r2SCAN predicts that a neutral Y vacancy (site 3 of 3) in Y3Sc2InP6 [P3m1] (48-atom cell) has a D(E) averaged from about 0.4 eV below to about 0.4 eV above E_F of 0.262 states/eV per atom.
AM05 predicts that SiC [#40] has a D(E) averaged from about 0.2 eV below to about 0.2 eV above E_F of 0.190 states/eV per atom.
PBEsol gives ordered ScAl₀.₅Ga₀.₅O₃ [#8] an enthalpy of mixing ΔH_mix from the C2/m end members ScAlO₃ and ScGaO₃ of 4.143 meV/atom.
PBEsol gives ordered LaPt₂Ga₁.₅Al₁.₅ [#191] a formation energy from the elements of -0.92 eV/atom.
PBEsol gives a neutral Zn-on-Mg antisite in ordered Mg₀.₂₅Zn₀.₇₅O [#6] (periodic cell with 32 atoms) a mean radial displacement of the defect's first coordination shell (positive outward) of 0.009 Å and a largest displacement magnitude among host-lattice atoms of 0.023 Å.
rev-vdW-DF2 gives a 2D form of Sn₂MoS₆ [#148] (2 layers thick) (remark: doubtful: the cells may differ in a second way, such as a distortion that only some of them made, so their differences needn't come from the stated change) an energy of cleavage of 0.26 J m⁻².
PBEsol predicts that Rb3Cr2Cl9 [P63/mmc] has a computed maximum gap around the Fermi energy of 1.529 eV and a computed occupied-unoccupied gap of 1.529 eV.
rev-vdW-DF2 gives the FeSi-type RuGe (001) surface (12.2 Å thin film) a specific surface energy of 1.88 J m⁻².